a-InGaZnO$_{4}$ at a low density of 5.24 g/cm³, O atom (bonded to 1 In and 2 Ga at 1.87 to 2.20 Å), defect-free, melt-quenched sample 5 / LAK on r²SCAN geometries (remark: such values missed their lab check; a learned potential made the glass) / ¹⁷O NMR quadrupolar coupling parameter C_Q: 6.26 MHz